With DFT-r2SCAN, we obtain for the (11-20) surface of CaMgGe2Si2 [R3m] (5.8 Å film) (remark: doubtful: it includes the strain energy of another functional's geometry) a γ_surf of 0.87 J m⁻².
In the lab, Bi (phase not stated) shows a mean surface energy of 0.501 J/m² (509 to 518 K). With MACE-MPA-0 (machine-learned potential), we obtain for the (11-20) surface plane of rhombohedral Bi (13.7 Å slab) a γ_surf of 0.29 J m⁻².